First-principles data

According to RPBE at r2SCAN's lattice, the complex formed by the O interstitial and a substitutional Se dopant in diamond cubic Si [Fd-3m, No. 227] (charge +1, Cs symmetry, local vibrational mode: the 2nd highest of 2, mostly of atoms other than the defect's O) has a harmonic wavenumber (64-site cell, one k-point) of 621 cm-1.